Relaxed structures from a DFT study of these cases:
- tris(methylcyclopentadienyl)yttrium adsorbed on a full inhibitor layer of butanethiol (bound by BuSH + OH* → C4H9S* + H2O; 3.3 per nm²) on amorphous HfO2 with 6.7 OH per nm²
- the reaction [C4H9S]* + Y(MeCp)3 → MeCp* + [C4H9S]Y(MeCp)2 (Y(MeCp)3 = tris(methylcyclopentadienyl)yttrium) at a full inhibitor layer of butanethiol (bound by BuSH + OH* → C4H9S* + H2O; 3.3 per nm²) on amorphous HfO2 with 6.7 OH per nm²
- the reaction O-H* + Y(MeCp)3 → O-Y(MeCp)2* + MeCpH (Y(MeCp)3 = tris(methylcyclopentadienyl)yttrium) at a full inhibitor layer of butanethiol (bound by BuSH + OH* → C4H9S* + H2O; 3.3 per nm²) on amorphous HfO2 with 6.7 OH per nm²
- tris(methylcyclopentadienyl)yttrium adsorbed on a full inhibitor layer of butanethiol (bound by BuSH + OH* → C4H9S* + H2O; 3.3 per nm²), less one molecule per cell, on amorphous HfO2 with 6.7 OH per nm²
- the reaction O-H* + Y(MeCp)3 → O-Y(MeCp)2* + MeCpH (Y(MeCp)3 = tris(methylcyclopentadienyl)yttrium) at a full inhibitor layer of butanethiol (bound by BuSH + OH* → C4H9S* + H2O; 3.3 per nm²), less one molecule per cell, on amorphous HfO2 with 6.7 OH per nm²
- the reaction [C4H9S]* + Y(MeCp)3 → MeCp* + [C4H9S]Y(MeCp)2 (Y(MeCp)3 = tris(methylcyclopentadienyl)yttrium) at a full inhibitor layer of butanethiol (bound by BuSH + OH* → C4H9S* + H2O; 3.3 per nm²), less one molecule per cell, on amorphous HfO2 with 6.7 OH per nm²

They can include metastable forms and reference structures, such as a clean host or a free molecule. Learned potentials proposed many of the starting structures, and made any amorphous part.

A slab (C16H46Hf28O59S4), relaxed in r2SCAN+rVV10 with the first 49 atoms held:
153
Lattice="11.0452 0 0 -0.3012 10.8186 0 0 0 30" pbc="T T F"
H 3.936 6.808 6
O 4.147 7.473 6.655
H 0.503 1.544 7.021
H 2.618 3.776 7.005
O 1.034 0.885 7.479
O 1.971 3.436 7.627
H 6.892 8.544 7.691
O 1.544 9.102 7.87
O 9.528 8.735 8.066
Hf 3.057 7.979 8.209
H 4.377 10.627 8.22
O 2.018 6.307 8.3
O 4.565 9.685 8.312
O 6.901 8.257 8.61
Hf -0.088 9.996 8.559
O 10.165 4.413 8.75
Hf 2.333 1.742 8.914
O 4.261 1.958 8.916
Hf 1.026 4.792 8.981
H 6.879 6.044 8.958
O 9.872 0.572 9.287
O 6.962 5.309 9.578
O 7.571 2.533 9.751
Hf 8.725 8.243 9.782
O 1.72 0.124 9.932
Hf 5.617 9.168 10.042
O 1.548 3.061 10.13
Hf 8.717 4.309 10.109
O 3.958 7.954 10.117
Hf 5.618 2.347 10.356
O 9.403 6.454 10.389
O 10.53 9.066 10.431
O 5.564 0.263 10.567
Hf 8.797 1.012 10.78
O 7.66 9.826 10.836
O 0.983 5.385 10.872
O 5.046 4.194 10.951
O 6.887 7.56 10.973
O 9.74 2.813 11.216
Hf 6.206 5.764 11.69
O 1.466 8.172 11.661
Hf 0.733 10.249 11.7
Hf -0.152 6.857 11.828
Hf 0.517 3.438 11.92
O 7.726 4.499 11.956
O 4.279 2.079 12.061
O 6.846 1.814 12.203
Hf 3.387 7.977 12.179
O 5.192 9.052 12.168
O 9.976 0.173 12.239
O 1.013 1.49 12.358
O 4.151 6.145 12.371
O 10.283 5.039 12.6
O 2.82 10.186 12.594
Hf 5.149 0.323 12.682
Hf 4.013 3.96 12.765
O 9.379 8.116 12.785
Hf 7.354 8.69 12.77
O 2.04 4.12 13.192
O 6.801 6.851 13.418
Hf 7.376 3.206 13.601
O 5.768 4.404 13.57
O 6.626 10.429 13.611
O 0.425 9.875 13.716
O 0.401 6.876 13.889
Hf 10.723 1.04 13.958
O -0.069 3.113 14.194
O 8.807 1.774 14.258
O 3.01 8.094 14.279
O 4.371 0.367 14.611
O 3.803 3.003 14.626
Hf 10.352 5.127 14.567
Hf 10.095 8.599 14.73
Hf 2.262 10.14 14.715
O 8.34 4.714 14.779
O 7.906 8.639 14.919
O 1.52 1.127 15.043
O 6.468 2.014 15.084
Hf 1.868 3.163 15.119
Hf 7.849 0.294 15.2
Hf 7.538 6.582 15.3
O 9.532 10.529 15.32
Hf 1.84 6.977 15.477
H 4.943 7.307 15.479
O 9.581 6.797 15.593
O 1.029 4.999 15.693
O 0.865 8.629 15.908
O 5.614 6.873 16.027
Hf 4.66 1.845 16.084
H 10.742 2.795 16.71
O 3.164 6.359 16.773
O 2.824 2.69 16.909
H 6.291 3.703 16.937
O 5.33 3.696 17.034
H 8.378 3.719 17.102
S 3.269 10.354 17.089
S 6.789 0.644 17.484
H 9.579 1.762 17.524
H 8.421 8.651 17.546
C 10.548 2.252 17.646
H 0.264 1.479 17.741
H 2.873 3.272 17.734
Hf 4.749 5.731 17.707
H 10.351 5.087 17.76
S 7.468 5.841 17.826
H 5.975 9.131 17.841
H 0.973 10.511 17.793
C 8.381 4.27 18.047
H 9.184 10.164 18.017
C 1.911 10.318 18.316
C 8.753 9.238 18.412
C 9.805 4.517 18.521
H 10.679 8.24 18.526
C 6.293 9.939 18.498
H 1.871 9.286 18.675
C 10.552 3.22 18.821
H 7.834 3.673 18.781
H 2.456 1.489 19.075
H 0.536 3.469 19.094
O 4.987 7.106 19.076
C 9.814 8.446 19.16
H 5.456 10.146 19.165
H 4.806 2.56 19.314
S 3.248 4.406 19.34
C 7.537 9.551 19.276
H 9.784 5.15 19.412
C 2.413 0.469 19.466
H 9.402 7.49 19.491
H 10.102 2.731 19.693
H 4.296 7.329 19.702
H 7.262 8.649 19.838
H 3.379 0.276 19.948
H 0.33 0.502 19.991
H 6.155 4.594 20.009
H 10.163 8.988 20.041
H 7.789 10.327 20.008
C 4.463 3.252 20.09
C 1.293 0.372 20.498
H 6.981 2.263 20.456
C 5.658 3.935 20.733
H 3.922 2.664 20.834
H 0.976 10.182 20.926
H 8.407 4.223 21.142
H 1.456 2.418 21.197
C 6.672 2.929 21.271
H 5.315 4.594 21.538
C 1.432 1.405 21.607
C 7.893 3.603 21.881
H 6.188 2.29 22.018
H 2.355 1.253 22.172
H 0.6 1.347 22.312
H 8.61 2.873 22.261
H 7.607 4.255 22.709

A slab (C34H67Hf28O59S4Y), relaxed in r2SCAN+rVV10 with the first 49 atoms held:
193
Lattice="11.0452 0 0 -0.3012 10.8186 0 0 0 35" pbc="T T F"
H 3.936 6.808 6
O 4.147 7.473 6.655
H 0.503 1.544 7.021
H 2.618 3.776 7.005
O 1.034 0.885 7.479
O 1.971 3.436 7.627
H 6.892 8.544 7.691
O 1.544 9.102 7.869
O 9.528 8.735 8.066
Hf 3.057 7.979 8.209
H 4.377 10.627 8.22
O 2.018 6.307 8.3
O 4.565 9.685 8.311
O 6.901 8.257 8.61
Hf -0.088 9.996 8.559
O 10.165 4.413 8.75
Hf 2.333 1.742 8.914
O 4.261 1.958 8.916
Hf 1.026 4.792 8.981
H 6.879 6.044 8.958
O 9.872 0.572 9.287
O 6.962 5.309 9.578
O 7.571 2.533 9.751
Hf 8.725 8.243 9.782
O 1.72 0.124 9.932
Hf 5.617 9.168 10.042
O 1.548 3.061 10.13
Hf 8.717 4.309 10.109
O 3.958 7.954 10.117
Hf 5.618 2.347 10.356
O 9.403 6.454 10.389
O 10.53 9.066 10.431
O 5.564 0.263 10.567
Hf 8.797 1.012 10.78
O 7.66 9.826 10.836
O 0.983 5.385 10.872
O 5.046 4.194 10.951
O 6.887 7.56 10.973
O 9.74 2.813 11.216
Hf 6.206 5.764 11.69
O 1.466 8.172 11.661
Hf 0.733 10.249 11.7
Hf -0.152 6.857 11.828
Hf 0.517 3.438 11.92
O 7.726 4.499 11.956
O 4.279 2.079 12.061
O 6.846 1.814 12.203
Hf 3.387 7.977 12.179
O 5.192 9.052 12.168
O 9.988 0.173 12.231
O 1.018 1.498 12.363
O 4.147 6.145 12.369
O 10.294 5.04 12.61
O 2.82 10.182 12.597
Hf 5.143 0.319 12.681
Hf 4.017 3.958 12.762
O 9.38 8.113 12.78
Hf 7.351 8.689 12.768
O 2.044 4.119 13.184
O 6.774 6.856 13.417
Hf 7.382 3.206 13.598
O 5.767 4.403 13.573
O 6.628 10.433 13.594
O 0.437 9.882 13.72
O 0.404 6.89 13.902
Hf 10.728 1.044 13.956
O 8.815 1.78 14.24
O -0.065 3.12 14.221
O 3.032 8.1 14.307
O 4.379 0.35 14.613
O 3.806 2.984 14.616
Hf 10.364 5.143 14.581
O 8.336 4.729 14.741
Hf 10.101 8.593 14.724
Hf 2.265 10.147 14.731
O 7.897 8.633 14.899
O 1.523 1.139 15.052
O 6.482 2.017 15.096
Hf 1.875 3.177 15.1
Hf 7.854 0.291 15.18
Hf 7.525 6.57 15.287
O 9.533 10.524 15.296
Hf 1.869 6.988 15.519
H 4.927 7.259 15.537
O 9.566 6.799 15.592
O 1.07 5.017 15.68
O 0.868 8.637 15.913
Hf 4.672 1.843 16.082
O 5.601 6.816 16.073
H 9.674 4.242 16.732
H 10.623 1.909 16.752
H 6.261 3.784 16.788
O 2.823 2.759 16.911
O 3.126 6.407 16.9
O 5.332 3.671 17.031
H 8.629 8.679 17.226
S 3.143 10.495 17.179
S 6.739 0.48 17.426
H 6.084 8.916 17.446
H 0.797 10.442 17.622
H 9.154 1.855 17.733
H 2.875 3.289 17.742
C 10.239 1.984 17.774
C 9.814 4.453 17.802
Hf 4.733 5.718 17.815
S 7.415 5.889 17.806
H 10.32 5.416 17.885
H 9.264 10.126 17.984
H 1.843 1.14 18.145
C 1.944 0.056 18.159
C 8.856 9.134 18.196
C 6.319 9.643 18.226
H 10.643 1.14 18.323
H 0.647 3.499 18.289
H 7.905 3.572 18.258
C 10.621 3.311 18.404
C 8.432 4.514 18.418
H -0.207 8.248 18.387
C 9.879 8.266 18.911
H 5.458 9.692 18.892
H 9.495 7.245 18.966
C 7.564 9.24 18.993
H 6.282 2.808 19.17
H 4.086 1.863 19.339
O 4.829 6.819 19.341
H 7.338 8.244 19.381
H 10.434 3.272 19.482
H 8.514 4.649 19.501
H 1.742 9.231 19.515
S 3.445 4.177 19.582
C 1.72 10.321 19.572
H 1.992 7.023 19.776
H 10.056 8.606 19.933
H 7.704 9.894 19.859
H 10.66 10.731 19.887
H 8.414 1.592 20.007
H 10.747 5.766 19.951
H 2.658 10.63 20.041
C 4.347 2.648 20.058
H 1.309 2.082 20.235
C 5.857 2.767 20.173
H 3.919 8.935 20.447
H 6.134 0.648 20.481
C 0.551 10.78 20.45
H 6.124 3.708 20.67
H 0.869 4.687 20.676
C 1.438 6.785 20.682
C 0.427 5.685 20.769
C 6.452 1.591 20.939
C 1.057 1.359 21.015
C 7.972 1.648 21.007
H 3.915 2.347 21.016
H 6.426 8.208 21.058
H 0.427 10.076 21.279
Y 4.154 6.468 21.353
C 4.382 9.04 21.425
H 0.165 1.719 21.535
H 8.309 2.58 21.471
H 8.366 0.818 21.597
H 1.882 1.356 21.73
C 5.753 8.759 21.698
C 1.338 7.541 21.807
H 6.039 1.559 21.953
H 8.858 5.034 21.963
H 1.909 8.433 22.03
C 10.808 5.903 22.093
H 2.095 3.579 22.217
C 3.915 9.868 22.486
H 5.223 3.587 22.608
C 9.738 5.019 22.616
H 2.919 10.289 22.582
H 10.074 3.978 22.659
C 0.32 6.984 22.681
C 6.095 9.4 22.894
C 4.842 4.518 22.999
H 6.675 5.784 23.2
C 2.362 3.789 23.255
C 5.608 5.663 23.334
C 3.496 4.757 23.366
H 7.058 9.344 23.388
C 4.963 10.089 23.384
H 9.422 5.317 23.615
H 0.056 7.388 23.649
H 2.619 2.832 23.717
H 1.473 4.175 23.756
C 3.444 6.054 23.929
C 4.736 6.615 23.909
H 5.003 7.61 24.23
H 2.554 6.529 24.318
C 5.195 0.082 24.638
H 5.871 0.943 24.603
H 4.186 0.467 24.8
H 5.169 10.321 25.524

A slab (C28H59Hf28O59S4Y), relaxed in r2SCAN+rVV10 with the first 49 atoms held:
179
Lattice="11.0452 0 0 -0.3012 10.8186 0 0 0 35" pbc="T T F"
H 3.936 6.808 6
O 4.147 7.473 6.655
H 0.503 1.544 7.021
H 2.618 3.776 7.005
O 1.034 0.885 7.479
O 1.971 3.436 7.627
H 6.892 8.544 7.691
O 1.544 9.102 7.869
O 9.528 8.735 8.066
Hf 3.057 7.979 8.209
H 4.377 10.627 8.22
O 2.018 6.307 8.3
O 4.565 9.685 8.311
O 6.901 8.257 8.61
Hf -0.088 9.996 8.559
O 10.165 4.413 8.75
Hf 2.333 1.742 8.914
O 4.261 1.958 8.916
Hf 1.026 4.792 8.981
H 6.879 6.044 8.958
O 9.872 0.572 9.287
O 6.962 5.309 9.578
O 7.571 2.533 9.751
Hf 8.725 8.243 9.782
O 1.72 0.124 9.932
Hf 5.617 9.168 10.042
O 1.548 3.061 10.13
Hf 8.717 4.309 10.109
O 3.958 7.954 10.117
Hf 5.618 2.347 10.356
O 9.403 6.454 10.389
O 10.53 9.066 10.431
O 5.564 0.263 10.567
Hf 8.797 1.012 10.78
O 7.66 9.826 10.836
O 0.983 5.385 10.872
O 5.046 4.194 10.951
O 6.887 7.56 10.973
O 9.74 2.813 11.216
Hf 6.206 5.764 11.69
O 1.466 8.172 11.661
Hf 0.733 10.249 11.7
Hf -0.152 6.857 11.828
Hf 0.517 3.438 11.92
O 7.726 4.499 11.956
O 4.279 2.079 12.061
O 6.846 1.814 12.203
Hf 3.387 7.977 12.179
O 5.192 9.052 12.168
O 9.988 0.172 12.231
O 1.021 1.494 12.358
O 4.153 6.146 12.371
O 10.279 5.044 12.599
O 2.819 10.183 12.591
Hf 5.147 0.319 12.678
Hf 4.016 3.959 12.762
O 9.38 8.117 12.785
Hf 7.354 8.685 12.768
O 2.044 4.134 13.187
O 6.791 6.848 13.425
Hf 7.383 3.203 13.6
O 5.767 4.397 13.574
O 6.634 10.429 13.588
O 0.435 9.881 13.72
O 0.401 6.882 13.896
Hf 10.726 1.043 13.954
O 8.814 1.774 14.238
O -0.067 3.122 14.174
O 3.018 8.102 14.3
O 4.381 0.348 14.603
O 3.794 2.982 14.612
Hf 10.344 5.137 14.567
Hf 10.103 8.597 14.731
Hf 2.264 10.146 14.721
O 8.333 4.714 14.791
O 7.899 8.643 14.915
O 1.518 1.145 15.048
O 6.485 2.008 15.093
Hf 1.862 3.179 15.096
Hf 7.856 0.278 15.179
Hf 7.525 6.583 15.309
O 9.539 10.526 15.31
Hf 1.851 6.973 15.503
H 4.921 7.266 15.521
O 9.567 6.801 15.59
O 1.019 5.001 15.686
O 0.868 8.631 15.916
Hf 4.671 1.851 16.068
O 5.606 6.86 16.072
H 10.22 2.647 16.456
H 6.279 3.739 16.82
O 3.146 6.323 16.807
O 2.812 2.777 16.911
O 5.337 3.662 17.013
S 3.142 10.519 17.147
H 8.202 3.656 17.245
S 6.717 0.437 17.413
H 10.964 1.371 17.428
H 10.264 5.083 17.446
H 8.632 8.641 17.415
H 6.067 8.876 17.367
C 10.254 2.194 17.456
H 9.265 1.761 17.63
H 2.876 3.331 17.718
H 0.815 10.446 17.672
Hf 4.751 5.737 17.793
S 7.446 5.865 17.841
C 8.366 4.313 18.103
C 1.979 0.079 18.168
H 1.865 1.163 18.157
C 6.213 9.592 18.177
H 9.1 10.14 18.199
C 9.85 4.547 18.307
C 8.736 9.124 18.394
C 10.603 3.235 18.511
H 0.632 3.443 18.499
H 5.276 9.626 18.731
H 10.733 8.344 18.754
H 7.94 3.828 18.981
H 6.356 2.53 19.091
C 7.369 9.175 19.063
H 4.089 1.828 19.171
H 10.003 5.206 19.166
C 9.745 8.344 19.222
O 4.75 6.902 19.27
H 9.417 7.309 19.327
H 7.107 8.169 19.407
H 10.381 2.833 19.504
H 1.864 9.264 19.51
S 3.613 4.151 19.621
C 1.817 10.35 19.572
H 0.045 0.027 19.891
H 7.422 9.814 19.949
H 8.422 1.347 20.003
C 4.403 2.529 19.953
H 2.773 10.675 19.998
C 5.913 2.558 20.086
H 1.514 7.34 20.087
H 9.848 8.762 20.225
H 1.49 2.099 20.423
H 6.13 0.452 20.486
H 6.214 3.499 20.543
H 0.884 4.632 20.505
C 0.667 10.799 20.481
H 7.435 5.269 20.741
C 6.459 1.404 20.916
H 3.941 2.186 20.881
C 7.98 1.449 20.999
C 1.216 1.326 21.146
C 1.884 7.216 21.096
H 0.501 10.04 21.25
Y 4.37 6.305 21.308
H 8.316 2.402 21.42
H 7.288 7.825 21.483
H 2.946 9.138 21.532
H 8.381 0.649 21.626
C 0.82 4.898 21.56
C 6.934 5.637 21.625
H 0.329 1.676 21.679
H 10.817 5.124 21.791
H 2.029 1.252 21.874
H 6.03 1.447 21.924
C 1.687 6.066 21.889
C 2.632 8.156 21.852
C 6.855 6.989 22.009
H 1.101 4.018 22.139
H 6.146 3.795 22.631
C 6.238 4.872 22.599
C 2.342 6.284 23.124
C 2.903 7.58 23.111
C 6.118 7.059 23.215
C 5.749 5.749 23.595
H 5.911 7.957 23.778
H 3.443 8.049 23.919
H 2.352 5.591 23.954
H 4.497 4.438 24.759
C 5.09 5.347 24.875
H 4.434 6.131 25.256
H 5.84 5.149 25.647

A slab (C34H67Hf28O59S4Y), relaxed in r2SCAN+rVV10 with the first 49 atoms held:
193
Lattice="11.0452 0 0 -0.3012 10.8186 0 0 0 35" pbc="T T F"
H 3.936 6.808 6
O 4.147 7.473 6.655
H 0.503 1.544 7.021
H 2.618 3.776 7.005
O 1.034 0.885 7.479
O 1.971 3.436 7.627
H 6.892 8.544 7.691
O 1.544 9.102 7.87
O 9.528 8.735 8.066
Hf 3.057 7.979 8.209
H 4.377 10.627 8.22
O 2.018 6.307 8.3
O 4.565 9.685 8.311
O 6.901 8.257 8.61
Hf -0.088 9.996 8.559
O 10.165 4.413 8.75
Hf 2.333 1.742 8.914
O 4.261 1.958 8.916
Hf 1.026 4.792 8.981
H 6.879 6.044 8.958
O 9.872 0.572 9.287
O 6.962 5.309 9.578
O 7.571 2.533 9.751
Hf 8.725 8.243 9.782
O 1.72 0.124 9.932
Hf 5.617 9.168 10.042
O 1.548 3.061 10.13
Hf 8.717 4.309 10.109
O 3.958 7.954 10.117
Hf 5.618 2.347 10.356
O 9.403 6.454 10.389
O 10.53 9.066 10.431
O 5.564 0.263 10.567
Hf 8.797 1.012 10.78
O 7.66 9.826 10.836
O 0.983 5.385 10.872
O 5.046 4.194 10.951
O 6.887 7.56 10.973
O 9.74 2.813 11.216
Hf 6.206 5.764 11.69
O 1.466 8.172 11.661
Hf 0.733 10.249 11.7
Hf -0.152 6.857 11.828
Hf 0.517 3.438 11.92
O 7.726 4.499 11.956
O 4.279 2.079 12.061
O 6.846 1.814 12.203
Hf 3.387 7.977 12.179
O 5.192 9.052 12.168
O 9.978 0.194 12.256
O 1.011 1.502 12.362
O 4.193 6.156 12.395
O 10.281 5.044 12.608
O 2.807 10.194 12.584
Hf 5.147 0.314 12.682
Hf 7.38 8.694 12.748
Hf 4.033 3.951 12.798
O 9.403 8.123 12.815
O 2.043 4.114 13.166
O 6.832 6.855 13.408
O 6.681 10.438 13.526
Hf 7.406 3.178 13.582
O 5.785 4.357 13.592
O 0.434 9.911 13.727
O 0.393 6.856 13.921
Hf 10.777 1.079 13.996
O -0.04 3.163 14.225
O 8.846 1.788 14.302
O 2.985 8.09 14.252
O 4.435 0.148 14.641
O 3.803 2.781 14.552
Hf 10.271 5.143 14.596
Hf 2.238 10.095 14.74
O 8.274 4.742 14.816
H 4.928 6.523 14.787
Hf 10.13 8.603 14.766
O 7.875 8.685 14.94
O 6.47 1.878 14.976
O 1.559 1.227 15.082
Hf 1.909 3.353 15.095
Hf 7.875 0.227 15.158
O 3.22 5.209 15.305
Hf 7.492 6.622 15.314
O 9.576 10.526 15.346
Hf 1.881 6.853 15.422
O 5.407 6.467 15.629
O 9.523 6.826 15.638
O 0.796 5.029 15.861
O 0.917 8.612 15.861
Hf 4.704 1.72 15.966
O 5.569 3.512 16.836
H 6.526 3.621 16.797
O 3.107 3.15 16.939
Hf 4.338 5.176 16.942
H 8.424 3.714 16.97
H 9.841 1.731 17.205
O 3.073 6.942 17.184
S 3.001 10.597 17.206
H 0.914 0.007 17.284
S 6.702 0.398 17.41
H 10.889 3.153 17.4
H 5.41 9.031 17.356
H 3.189 7.757 17.689
C 10.044 2.603 17.831
H 2.797 2.946 17.842
S 6.799 6.222 17.783
H 9.711 9.858 17.861
C 1.697 0.091 18.036
C 8.823 3.505 17.969
H 9.796 5.432 18.033
H 7.022 9.001 18.065
C 6.069 9.528 18.07
H 1.694 1.115 18.416
H 8.05 2.965 18.522
H 10.127 8.26 18.494
C 9.137 4.825 18.667
H 10.365 2.228 18.805
H 1.425 8.907 18.775
C 9.821 9.273 18.779
H 1.861 5.889 19.026
C 7.932 5.645 19.106
H 6.141 3 19.218
H 8.838 9.209 19.245
C 1.204 9.908 19.162
C 3.849 4.899 19.347
C 2.415 5.017 19.326
H 4.53 5.746 19.468
C 5.463 9.541 19.462
H 4.57 10.175 19.46
H 9.703 4.612 19.584
H 8.26 6.552 19.619
C 1.873 3.802 19.74
H 5.124 8.518 19.684
C -0.211 9.892 19.735
H 0.822 3.564 19.796
C 4.162 3.566 19.818
H 7.302 5.103 19.813
H 10.827 0.091 20.003
C 2.952 2.908 20.013
H 1.934 10.104 19.954
C 5.503 2.984 20.101
H 7.161 0.123 20.326
H 2.854 1.89 20.365
H 5.408 1.943 20.414
H 0.218 6.28 20.52
H 2.453 7.813 20.503
C 6.403 9.976 20.576
H -0.193 9.316 20.664
H 7.221 9.251 20.659
H 6.002 3.55 20.895
C 0.773 6.624 21.381
C 1.927 7.44 21.369
S 5.361 6.127 21.861
C 5.67 10.055 21.907
H 4.858 10.786 21.867
H 5.23 9.082 22.14
Y 2.846 5.096 22.151
H 4.036 1.952 22.435
H 1.352 2.208 22.561
C 0.466 6.323 22.726
C 2.31 7.658 22.711
H 6.335 10.339 22.726
H 6.979 7.494 22.961
H 3.148 8.255 23.035
C 3.486 2.625 23.076
C 2.077 2.76 23.142
H 10.67 5.736 23.066
C 6.317 6.698 23.315
H 6.148 3.629 23.488
H 6.958 5.877 23.644
C 1.411 6.976 23.558
C 4.069 3.489 24.022
C 1.785 3.715 24.137
H 4.939 8.095 24.201
C 5.519 3.543 24.376
H 0.799 4.029 24.444
C 5.497 7.2 24.491
C 3.011 4.184 24.662
H 4.748 6.446 24.757
H 5.813 2.635 24.911
H 5.738 4.39 25.027
C 1.37 7.069 25.049
H 0.712 7.885 25.363
H 3.128 4.902 25.461
H 0.992 6.154 25.509
H 2.36 7.274 25.463
H 7.078 8.3 25.453
C 6.355 7.517 25.711
H 6.947 6.634 25.975
H 4.925 8.837 26.671
C 5.521 7.952 26.908
H 4.829 7.16 27.206
H 6.144 8.192 27.772

A slab (C18H44Hf28O59S3), relaxed in r2SCAN+rVV10 with the first 49 atoms held:
152
Lattice="11.0452 0 0 -0.3012 10.8186 0 0 0 35" pbc="T T F"
H 3.936 6.808 6
O 4.147 7.473 6.655
H 0.503 1.544 7.021
H 2.618 3.776 7.005
O 1.034 0.885 7.479
O 1.971 3.436 7.627
H 6.892 8.544 7.691
O 1.544 9.102 7.869
O 9.528 8.735 8.066
Hf 3.057 7.979 8.209
H 4.377 10.627 8.22
O 2.018 6.307 8.3
O 4.565 9.685 8.311
O 6.901 8.257 8.61
Hf -0.088 9.996 8.559
O 10.165 4.413 8.75
Hf 2.333 1.742 8.914
O 4.261 1.958 8.916
Hf 1.026 4.792 8.981
H 6.879 6.044 8.958
O 9.872 0.572 9.287
O 6.962 5.309 9.578
O 7.571 2.533 9.751
Hf 8.725 8.243 9.782
O 1.72 0.124 9.932
Hf 5.617 9.168 10.042
O 1.548 3.061 10.13
Hf 8.717 4.309 10.109
O 3.958 7.954 10.117
Hf 5.618 2.347 10.356
O 9.403 6.454 10.389
O 10.53 9.066 10.431
O 5.564 0.263 10.567
Hf 8.797 1.012 10.78
O 7.66 9.826 10.836
O 0.983 5.385 10.872
O 5.046 4.194 10.951
O 6.887 7.56 10.973
O 9.74 2.813 11.216
Hf 6.206 5.764 11.69
O 1.466 8.172 11.661
Hf 0.733 10.249 11.7
Hf -0.152 6.857 11.828
Hf 0.517 3.438 11.92
O 7.726 4.499 11.956
O 4.279 2.079 12.061
O 6.846 1.814 12.203
Hf 3.387 7.977 12.179
O 5.192 9.052 12.168
O 9.981 0.195 12.257
O 1.015 1.503 12.366
O 4.189 6.154 12.389
O 10.28 5.041 12.605
O 2.808 10.194 12.587
Hf 5.143 0.314 12.682
Hf 7.376 8.694 12.749
Hf 4.033 3.952 12.797
O 9.399 8.123 12.812
O 2.044 4.116 13.169
O 6.82 6.858 13.413
O 6.678 10.441 13.525
Hf 7.404 3.179 13.581
O 5.785 4.359 13.591
O 0.435 9.911 13.726
O 0.388 6.859 13.917
Hf 10.783 1.08 13.998
O -0.037 3.161 14.227
O 2.985 8.088 14.249
O 8.848 1.785 14.293
O 4.435 0.157 14.644
O 3.806 2.785 14.554
Hf 10.27 5.144 14.591
Hf 2.239 10.094 14.739
O 8.274 4.744 14.815
Hf 10.131 8.603 14.76
H 4.929 6.536 14.852
O 7.874 8.688 14.939
O 6.474 1.885 14.986
O 1.564 1.219 15.094
Hf 1.913 3.357 15.101
Hf 7.88 0.229 15.151
O 3.21 5.204 15.325
Hf 7.492 6.623 15.315
O 9.576 10.526 15.348
Hf 1.883 6.851 15.421
O 9.523 6.829 15.635
O 5.422 6.459 15.684
O 0.79 5.029 15.858
O 0.914 8.615 15.858
Hf 4.704 1.729 15.972
H 6.524 3.64 16.809
O 3.116 3.128 16.94
O 5.569 3.519 16.855
H 8.419 3.633 16.948
Hf 4.312 5.164 16.98
H 9.786 1.629 17.188
O 3.075 6.979 17.157
S 3.049 10.551 17.206
H 10.895 3.012 17.281
S 6.727 0.436 17.413
H 0.673 10.815 17.371
H 5.463 9.057 17.518
H 3.205 7.813 17.626
C 10.052 2.513 17.771
H 2.776 2.972 17.848
H 9.881 5.377 17.801
S 6.881 6.225 17.811
C 8.875 3.468 17.931
H 9.748 9.9 17.922
C 1.779 0.003 18.105
H 7.093 9.088 18.18
C 6.136 9.609 18.175
H 10.153 8.239 18.364
C 9.281 4.815 18.524
H 1.813 0.991 18.569
H 8.118 2.991 18.56
H 10.408 2.16 18.741
H 1.475 8.76 18.689
C 9.876 9.219 18.767
H 1.663 5.787 18.924
C 8.136 5.678 19.035
C 2.31 4.982 19.241
C 1.29 9.734 19.154
C 3.754 5.037 19.314
H 8.906 9.12 19.257
H 6.232 3.29 19.374
H 9.939 4.639 19.386
H 4.298 5.964 19.505
H 8.534 6.594 19.474
H 4.616 10.271 19.527
C 1.91 3.719 19.639
C 5.56 9.717 19.576
H 0.892 3.36 19.672
H 7.582 5.152 19.812
C -0.116 9.717 19.751
C 4.19 3.772 19.858
H 5.308 8.699 19.901
H 2.041 9.861 19.941
C 3.067 2.975 20.015
H 10.663 10.718 20.11
H 7.092 0.529 20.237
C 5.576 3.384 20.242
H 3.078 1.957 20.388
H -0.111 9.068 20.632
C 6.478 10.364 20.604
H 7.392 9.769 20.707
H 5.572 2.421 20.755
H 6.023 4.117 20.921
H 5.188 0.279 21.88
C 5.801 10.503 21.96
H 5.52 9.526 22.361
H 6.753 0.171 22.689

A molecule (C16H23SY), relaxed in r2SCAN+rVV10:
41
C16H23SY
C 1.53 2.082 2.489
C 2.345 1.946 1.211
C 1.592 1.199 0.112
C 2.372 1.05 -1.189
S 1.447 0.242 -2.558
H 2.092 2.593 3.271
H 0.616 2.653 2.312
H 1.24 1.102 2.876
H 3.282 1.419 1.415
H 2.622 2.935 0.835
H 1.357 0.202 0.53
H 0.651 1.741 -0.081
H 3.287 0.484 -0.996
H 2.667 2.043 -1.535
Y -0.524 -0.453 -0.952
C -1.917 1.793 -1.05
C -2.577 0.988 -0.081
C -2.72 1.29 1.378
C -3.131 -0.115 -0.767
C -2.806 -0.001 -2.142
C -2.068 1.192 -2.317
H -1.413 2.73 -0.852
H -3.512 2.023 1.551
H -1.805 1.708 1.805
H -2.976 0.394 1.946
H -3.701 -0.912 -0.313
H -3.101 -0.689 -2.922
H -1.656 1.559 -3.244
C 0.126 -2.998 -1.093
C 0.984 -2.494 -0.09
C 2.475 -2.417 -0.161
C 0.165 -2.118 1.005
C -1.183 -2.406 0.687
C -1.208 -2.949 -0.617
H 0.445 -3.36 -2.061
H 2.802 -2.058 -1.139
H 2.925 -3.399 0.006
H 2.876 -1.747 0.603
H 0.524 -1.724 1.948
H -2.036 -2.247 1.329
H -2.087 -3.28 -1.15
